orthorhombic antipolar Hf₀.₅Zr₀.₅O₂ (space group No. 61, Pbca) containing beryllium on 3.12% of its cation sites and charge-balancing oxygen vacancies on 1.56% of its O sites (0% biaxial strain relative to the polar phase's (001) plane, lowest-energy orientation for this phase, one Zr₁₆Hf₁₅BeO₆₃ SQS cell) was studied in r2SCAN (remark: not checked against measurements), where its computed band gap Eg (counting any defect levels) equals 4.4 eV.
wurtzite-structure GaN containing 4.17 at.% beryllium and 4.17 at.% zirconium relative to total cations (fully relaxed, one Ga₄₄Be₂Zr₂N₄₈ SQS, lowest unconstrained polarization switching pathway found for 48 f.u.) was studied in HSE06 on r2SCAN+rVV10 geometries, where its computed band gap Eg (at the transition state) equals 3.1 eV.
Within HSE06 on r2SCAN+rVV10 geometries, polar orthorhombic (Pca21) HfO2 with Y on 6.25% of the cation sites and Mo on 3.12% of the cation sites (stress-free, one quasi-random Hf29Y2MoO64 cell) (remark: not checked against measurements) is found to have a computed band gap Eg (counting any defect levels) of 3.1 eV.
Within HSE06 on r2SCAN+rVV10 geometries, cation-deficient wurtzite Zn₀.₆₇Mg₀.₃₃O with 4.17% of cation sites vacant to compensate Ga on 8.33% of cation sites (fully relaxed, one Zn₂₆Mg₁₆Ga₄O₄₈ SQS, lowest unconstrained polarization switching pathway found for 48 f.u.) is found to have a computed band gap Eg (at the transition state) of 2.9 eV.
rock salt GaN with Zn on 16.7% of the cation sites and Ge on 16.7% of the cation sites (stress-free, one quasi-random Ga32Zn8Ge8N48 cell) was studied in HSE06 on r2SCAN+rVV10 geometries (remark: this method missed its lab check), where its computed band gap Eg (counting any defect levels) equals 1.4 eV.
Within LDA, a parallel bilayer of H-WTe2 on PtS2 in AbC BcB stacking (stacking sequence read from the bottom up, capital letters denote anions, lattice-matched by strain) (remark: not checked against measurements) is found to have a computed band gap Eg of 0.6 eV.
monolayer SnSiSeTe in the SnS structure (Si, Se above, Sn, Te below) (relaxed from a polar initial structure) was studied in HSE06 on r2SCAN+rVV10 geometries (remark: not checked against measurements; another form is lower than the polar one), where its computed band gap Eg equals 1.2 eV.
the polar Pca2₁ phase of HfO₂ with 3.12 cat.% Be and compensating vacancies on 1.56% of O sites (+2% biaxial strain relative to the polar phase's (111) plane, lowest-energy orientation for this phase, one Hf₃₁BeO₆₃ SQS cell) was studied in HSE06 on r2SCAN+rVV10 geometries (remark: not checked against measurements), where its computed band gap Eg (counting any defect levels) equals 5.7 eV.
Within PBEsol, zinc blende AlN with Be on 8.33% of the cation sites and Sn on 8.33% of the cation sites (stress-free, one quasi-random Al40Be4Sn4N48 cell) (remark: the same calculation in HSE06 missed its lab check) is found to have a computed band gap Eg (counting any defect levels) of 2.6 eV.
Within HSE06 on r2SCAN+rVV10 geometries, polar orthorhombic (Pca21) ZrO₂ with Zn on 3.12% of the cation sites and W on 3.12% of the cation sites (zero stress, single Zr₃₀ZnWO₆₄ SQS, homogeneous polarization switching via the tetragonal phase) is found to have a computed band gap Eg (at the transition state) of 4.2 eV.
polar orthorhombic (Pca21) ZrO₂ with La on 3.12% of the cation sites and Cl on 1.56% of the anion sites (stress-free, single Zr₃₁LaO₆₃Cl special quasirandom structure, collective polarization reversal through the Pbcm intermediate with oxygen crossing the cation planes) was studied in HSE06 on r2SCAN+rVV10 geometries, where its computed band gap Eg (at the transition state) equals 5.2 eV.
Within r2SCAN, rock salt Zn0.67Mg0.33O with Sc on 12.5% of the cation sites and compensating vacancies on 6.25% of the cation sites (stress-free, one quasi-random Zn23Mg16Sc6O48 cell) (remark: the same calculation in HSE06 missed its lab check) is found to have a computed band gap Eg (counting any defect levels) of 2.8 eV.
polar orthorhombic (Pca21) ZrO2 with La on 6.25% of the cation sites and Mo on 3.12% of the cation sites (stress-free, one quasi-random Zr29La2MoO64 cell, uniform polarization reversal through the tetragonal structure) was studied in HSE06 on r2SCAN+rVV10 geometries, where its computed band gap Eg (at the transition state) equals 3.6 eV.
planar-constrained hexagonal h-ZnO with 8.33% of the cations replaced by Co (no applied stress, one SQS realization with cell contents Zn₄₄Co₄O₄₈) was studied in r2SCAN (remark: the same calculation in HSE06 missed its lab check; a structure has almost no gap, so the k-mesh may be too coarse), where its computed band gap Eg (counting any defect levels) equals 0.2 eV.
zinc blende GaN with Be on 8.33% of the cation sites and Si on 8.33% of the cation sites (stress-free, one quasi-random Ga40Be4Si4N48 cell) was studied in r2SCAN+rVV10 (remark: the same calculation in HSE06 missed its lab check), where its computed band gap Eg (counting any defect levels) equals 2.5 eV.
PtSSe(S-Pt-Se)/ZrS₂ in AbC AbC stacking, PtSSe on top and its atoms listed from the bottom (stacking sequence read from the bottom up, capital letters denote anions, lattice-matched by strain) was studied in optB86b-vdW (remark: not checked against measurements), where its computed band gap Eg equals 0.6 eV.
AlN with 6.25% cation-site Si doping compensated by 2.08% cation-site vacancies in the layered-hexagonal (h-BN-type) phase, layers held planar (on a wurtzite-phase (0001) template at 0% epitaxial strain, single quasirandom Al₄₄Si₃N₄₈ supercell) was studied in r2SCAN (remark: the same calculation in HSE06 missed its lab check), where its computed band gap Eg (counting any defect levels) equals 3.9 eV.
ZrO₂ (Pca2₁) ((101) orientation, +3% biaxial strain, uniform P reversal, polar ↔ spacer layer exchange) was studied in HSE06 on r2SCAN+rVV10 geometries, where its computed band gap Eg (at the transition state) equals 5.6 eV.
rocksalt CaO with 8 Ca replaced by Zn in a supercell of 16 formula units (P1, one SQS, σij = 0) was studied in DD-PBE0 on r2SCAN+rVV10 geometries (remark: not checked against measurements), where its computed band gap Eg equals 4.3 eV.
polar orthorhombic (Pca21) Hf0.5Zr0.5O2 with uncompensated vacancies on 1.56% of the O sites (clamped to the polar phase's (111) plane at 0% biaxial strain, in its own lowest orientation, one quasi-random Hf16Zr16O63 cell) was studied in r2SCAN+rVV10 (remark: not checked against measurements), where its computed band gap Eg (counting any defect levels) equals 1.8 eV.
orthorhombic antipolar HfO₂ (space group No. 61, Pbca) containing yttrium on 6.25% of its cation sites and charge-balancing oxygen vacancies on 1.56% of its O sites (0% biaxial strain relative to the polar phase's (001) plane, lowest-energy orientation for this phase, one Hf₃₀Y₂O₆₃ SQS cell) was studied in HSE06 on r2SCAN+rVV10 geometries (remark: not checked against measurements), where its computed band gap Eg (counting any defect levels) equals 5.5 eV.
Within r2SCAN+rVV10, m-phase Hf₀.₅Zr₀.₅O₂ (P21/c) containing aluminum at 9.38% and vanadium at 9.38% of all cations (no applied stress, one SQS realization with cell contents Hf₁₃Zr₁₃Al₃V₃O₆₄) (remark: not checked against measurements) is found to have a computed band gap Eg (counting any defect levels) of 2.3 eV.
Within HSE06, polar orthorhombic (Pca21) HfO2 with Al on 6.25% of the cation sites and W on 3.12% of the cation sites (stress-free, one quasi-random Hf29Al2WO64 cell) (remark: not checked against measurements) is found to have a computed band gap Eg (counting any defect levels) of 4.2 eV.
Within HSE06 on r2SCAN+rVV10 geometries, zb-AlN:Be,Sn with Be on 16.7% and Sn on 16.7% of cation sites (no applied stress, one SQS realization with cell contents Al₃₂Be₈Sn₈N₄₈) (remark: this method missed its lab check) is found to have a computed band gap Eg (counting any defect levels) of 3.6 eV.